Computed values

GGA-PBEsol predicts that Cs2VPbI6 (space group Fm-3m) has a formation energy of -1.08 eV/atom.
RPBE predicts that C15 Be$_2$Ti (at 9 GPa) has a density of states within about 0.2 eV of the Fermi level of 0.414 states/eV per atom, a spin polarisation near the Fermi level of 24.01 % and a largest spin moment on one atom of 0.985 μB.
PET-MAD-S 1.6+D3(BJ) (machine-learned potential) predicts that HgCdSeTe (space group R3m) has a lowest optical phonon at the zone centre (negative if imaginary) of 23.79 cm⁻¹.
PW91 predicts that TaMo (space group Cmmm) (+2.25% biaxial strain in the (100) plane, other dimensions held) has a density of states within about 0.2 eV of the Fermi level of 0.775 states/eV per atom and a mean Fermi velocity of 6.191 10⁵ m/s.
GGA-PBE gives ordered Na$_{0.5}$Li$_{0.5}$MnS$_2$ (space group Pmm2) (-0.5% biaxial strain in the (001) plane) (remark: not the ground state) a longest distance from Na to its first shell of neighbours of 2.870 Å and a strain normal to the (001) plane of 0.362 %.
DFT-LDA gives BAlP$_2$ (space group P-4m2) a calculated smallest direct gap of 0.595 eV.
GGA-PBEsol gives LuAl$_3$O$_6$ (space group R3) a density of 6.162 g/cm³, a mean distance to the nearest neighbour of 1.898 Å, a lattice constant a of 4.986 Å, a lattice constant c of 13.21 Å and a mean distance from the Lu site to its 6 nearest neighbours of 2.205 Å.
HSE06@PBE predicts that AgBiO$_2$ (space group Pmc2$_1$) (-2% biaxial strain in the (001) plane) has a calculated band gap of 1.50 eV.